Calculations on Si substituting for Co at the Σ3 (112)[1-10] symmetric tilt grain boundary in fluorite CoSi2 (solute concentration per unit boundary area: 0.96 nm⁻²) with GGA-PBEsol (remark: not checked against measurements) yield a segregation energy from the same sort of site in bulk CoSi2 (negative if bound) (most stable site) of -0.52 eV.